Q: What does DFT (r2SCAN) give for Nb₁₀C₇ in C2/m?
A: The magnetic moment is 0.00 μB per atom.

Task: estimate the DFT (r2SCAN) result for PrGa₄ in Imma (remark: 4f moments left out).
Answer: magnetic moment 0.00 μB per atom

Q: What does DFT (r2SCAN) give for CdZnS₂ in P4̄m2?
A: The ΔH_f is -0.88 eV per atom.

Task: estimate the r2SCAN+U+rVV10 result for Zn2Mo3O8 in P63mc.
Answer: ΔH_f -1.86 eV per atom

Task: estimate the BEEF-vdW, on RPBE's structures result for a (010)-oriented Ba₃Al₂Si₂ surface in Immm (slab: large).
Answer: adsorption energy ΔE_S calculated with the BEEF-vdW functional -3.11 eV

Q: What does DFT (r2SCAN) give for Rh₂HfSi in Cmcm?
A: The magnetic moment is 0.00 μB per atom.

Q: What does DFT (r2SCAN) give for the (10-11) surface of Hf4N3 in R3m?
A: The E_ad (intact H₂O, r2SCAN) is -0.90 eV.

Task: estimate the DFT (r2SCAN) result for SrNiIr in Imma.
Answer: ΔH_f -0.18 eV per atom

Q: What does hybrid DFT (HSE06) give for PbZrO₄ in Cmmm?
A: The calculated E_g is 2.49 eV.

Task: estimate the r2SCAN+rVV10 result for La₅SbTe₄ in I4/mmm.
Answer: elastic shear modulus 28 GPa and Young's modulus E 72 GPa

Task: estimate the r2SCAN+rVV10 result for SnIrSe in P2₁/c.
Answer: magnetic moment 0.00 μB per atom

Task: estimate the DFT (r2SCAN) result for a (110)-oriented CsAlO₂ surface in Fd3̄m.
Answer: surface energy γ 1.05 J m-2

Task: estimate the DFT (r2SCAN) result for La₃Tl in Pm3̄m.
Answer: mean energy for a set of vacant lattice sites 1.07 eV

Q: What does DFT (r2SCAN) give for a (111)-oriented Li₂O surface in Fm3̄m?
A: The surface energy γ is 0.66 J m-2.

Task: estimate the DFT (r2SCAN) result for Zr₄InN₂ in Cmcm.
Answer: Wulff shape elongation 1.05, equilibrium morphology flatness 1.05, dominant facet family's share of the equilibrium crystal shape (ECS) area 34.6 %, average surface energy γ_avg of the Wulff particle 1.66 J m-2, formation energy E_f of 5 nm NPs -1.005 eV per atom and particle sphericity from the Wulff construction 0.93

Task: estimate the hybrid DFT (HSE06) result for Gd₂Mo₃O₁₂ in P4̄2₁m.
Answer: calculated direct band gap 5.10 eV